Computed values

| Formula | Symmetry | Theory | Result |
|---|---|---|---|
| CsTl2MoBr6 | P21/c | r2SCAN+U+rVV10 | nearest-neighbour Mo–Br distance 2.62 angstrom; nearest-neighbour Tl–Br distance 3.20 angstrom; nearest-neighbour Cs–Br distance 3.48 angstrom |
| Cu6ZnO8 | Fm-3m | r²SCAN | λ at the reflectance dip 600 nm; reflectance R(λ_dip) 25 % |